{"compound": "monoclinic K2LaS4Y", "space_group": "P2/m", "method": "r²SCAN with spin–orbit coupling", "spin-orbit split-off energy [eV]": 0.11, "spin splitting of the valence band [meV]": 0.00, "k-linear spin-splitting coefficient of the valence band [eV Å]": 0.00, "CB spin splitting [meV]": 0.00, "conduction-band spin-splitting constant α [eV Å]": 0.00}
{"compound": "orthorhombic Pd3Zr5", "space_group": "Pmmm", "method": "r²SCAN", "atomic volume [Å³/atom]": 19.7}
{"compound": "monoclinic Np3O12PaTl4", "space_group": "C2/m", "method": "r²SCAN", "minimum neptunium–oxygen bond distance d_min [Å]": 2.01, "minimum protactinium–oxygen bond distance d_min [Å]": 2.14, "minimum thallium–oxygen bond distance d_min [Å]": 3.05}
{"compound": "Fe5Pt6Zn", "space_group": "C2/m", "method": "r²SCAN", "net magnetization [T]": 1.26, "DOS spin polarization at EF [%]": -39}